Within r2SCAN meta-GGA, RhNiCu2 [I-4m2, tetragonal] is found to have a longitudinal speed of sound in a polycrystal of 5.381 km/s, a transverse speed of sound in a polycrystal of 2.638 km/s and an elastic Debye temperature of 386.0 K.

Ir4InSe8 [F-43m, cubic] was studied in PET-MAD-S 1.6 (machine-learned potential), where its longitudinal speed of sound in a polycrystal equals 3.329 km/s, its transverse speed of sound in a polycrystal equals 1.772 km/s and its elastic Debye temperature equals 206.2 K.

Within DFT (PBEsol), La4PSeS2 [I-4m2] is found to have a longitudinal speed of sound in a polycrystal of 4.929 km/s, a transverse speed of sound in a polycrystal of 2.743 km/s and an elastic Debye temperature of 308.1 K.

Within DFT (PBEsol), Al2VO5 [Cmcm, orthorhombic] is found to have a longitudinal speed of sound in a polycrystal of 9.203 km/s, a transverse speed of sound in a polycrystal of 5.038 km/s and an elastic Debye temperature of 777.3 K.

Fe2PdAl2B2 [Cmmm, orthorhombic] was studied in DFT (PBEsol), where its longitudinal speed of sound in a polycrystal equals 6.918 km/s, its transverse speed of sound in a polycrystal equals 3.793 km/s and its elastic Debye temperature equals 577.8 K.

YScMn2CSi2 [Cm] was studied in DFT (PBEsol), where its longitudinal speed of sound in a polycrystal equals 6.915 km/s, its transverse speed of sound in a polycrystal equals 3.796 km/s and its elastic Debye temperature equals 517.3 K.

ZnIn2Se3S [Cm, monoclinic] was studied in DFT (PBEsol), where its longitudinal speed of sound in a polycrystal equals 3.602 km/s, its transverse speed of sound in a polycrystal equals 2.000 km/s and its elastic Debye temperature equals 224.5 K.

CoCu2 [P2/m, monoclinic] was studied in DFT (PBEsol), where its longitudinal speed of sound in a polycrystal equals 5.458 km/s, its transverse speed of sound in a polycrystal equals 2.722 km/s and its elastic Debye temperature equals 408.3 K.

A15 Mo3Si [Pm-3n] was studied in PET-OMat-S (machine-learned potential), where its longitudinal speed of sound in a polycrystal equals 6.877 km/s, its transverse speed of sound in a polycrystal equals 3.876 km/s and its elastic Debye temperature equals 523.6 K. Experimentally, it has a Debye temperature of 450 K.

La2CuAuIn6 [Amm2] was studied in DFT (PBEsol), where its longitudinal speed of sound in a polycrystal equals 3.603 km/s, its transverse speed of sound in a polycrystal equals 1.810 km/s and its elastic Debye temperature equals 209.4 K.

Li4Sr4AsP3 [Pm, monoclinic] was studied in DFT (PBEsol), where its longitudinal speed of sound in a polycrystal equals 4.955 km/s, its transverse speed of sound in a polycrystal equals 2.986 km/s and its elastic Debye temperature equals 354.1 K.

Al3GaSb3As [R3m, rhombohedral] was studied in DFT (PBEsol), where its longitudinal speed of sound in a polycrystal equals 4.710 km/s, its transverse speed of sound in a polycrystal equals 2.656 km/s and its elastic Debye temperature equals 291.5 K.

Within SevenNet-0 (machine-learned potential), In2Al6AsPSb6 [Cm, monoclinic] is found to have a longitudinal speed of sound in a polycrystal of 4.083 km/s, a transverse speed of sound in a polycrystal of 1.980 km/s and an elastic Debye temperature of 214.7 K.

Fe5Ir7 [Cmmm] was studied in DFT (PBEsol) (remark: not the ground state), where its longitudinal speed of sound in a polycrystal equals 5.355 km/s, its transverse speed of sound in a polycrystal equals 3.112 km/s and its elastic Debye temperature equals 440.4 K.

Within DFT (PBEsol), LaFe2Si [R3m, rhombohedral] is found to have a longitudinal speed of sound in a polycrystal of 5.195 km/s, a transverse speed of sound in a polycrystal of 2.810 km/s and an elastic Debye temperature of 360.6 K.

Within DFT (PBEsol), HfZr3Al2 [P-3m1, trigonal] is found to have a longitudinal speed of sound in a polycrystal of 5.199 km/s, a transverse speed of sound in a polycrystal of 2.889 km/s and an elastic Debye temperature of 354.1 K.